First-principles data

| crystal | system | method | remark | relative electronic energy of the product complex (separated reactants set to zero) [kJ/mol] |
|---|---|---|---|---|
| the aqueous cleavage of the Si-O bond of Si(OH)F2-OSiH3 (a cluster model of SiO2) by HF | 3 further explicit waters, etchant at 1 mol/L, associative path | ωB97M-V/SMD//B3LYP-D4 | this method missed its lab check | -44.2 |
| splitting of the silicon–hydrogen bond of Si(OSiH3)3–H (a cluster mimicking the native oxide film on silicon) by H2F3⁻ in water | 3 additional explicit H₂O, etchant at 1 mol L⁻¹, associative reaction path | ωB97M-V/SMD//B3LYP-D4 | this method missed its lab check | -138.0 |
| wet-etch step in which aqueous HF and H3O⁺ together break the Si-O bond of SiH2(OSiH3)-OSiH3 (a cluster representing HSQ) | 3 extra explicit H2O, [preassociated etchant] = 1 M, associative mechanism | ωB97M-V/SMD//B3LYP-D4 | this method missed its lab check | -42.0 |
| aqueous cleavage of the Si-O bond of SiF3-OSi(CH3)3 (a cluster model of a silylated oxide or low-k film) by F⁻ | 3 additional explicit H₂O, etchant at 1 mol L⁻¹, associative reaction path | ωB97M-V/SMD//B3LYP-D4 | this method missed its lab check | -86.5 |
| the aqueous cleavage of the Ti-O bond of Ti(OH)2F-OTi(OH)3 (a cluster model of TiO2) by F⁻ | 3 further explicit waters, etchant at 1 mol/L, a path on which the metal first binds the new group | ωB97M-V/SMD//B3LYP-D4 | this method missed its lab check; includes the metal's uptake of water; the metal may hold too few waters; forms with a further bridge, which can be much lower, were left out | -82.3 |
| bond-cleaving attack of water, assisted by F⁻, on the Si–N bond of the Si3N4 cluster model Si(NHSiH3)2(OH)-NHSiH3 in the aqueous phase | 3 additional explicit H₂O, etchant at 1 mol L⁻¹, associative reaction path | ωB97M-V/SMD//B3LYP-D4 | this method missed its lab check | -77.9 |
| aqueous-phase water attack on the phosphosilicate glass (PSG) model cluster SiF3-OPO(OH)2 with rupture of the Si–O bond | associative reaction in pure water with 3 more waters included explicitly | ωB97M-V/SMD//B3LYP-D4 | this method missed its lab check | -81.0 |
| Ga–O bond cleavage in Ga(OH)2(H2O)-OGa(OH)2(H2O) (a cluster model of Ga2O3) by aqueous NH2OH attacking through its O atom | 3 additional explicit waters, etchant concentration 1 mol/L, via initial coordination of the entering group to the metal | ωB97M-V/SMD//B3LYP-D4 | this method missed its lab check; includes the metal's uptake of water; the metal may hold too few waters; forms with a further bridge, which can be much lower, were left out | -77.0 |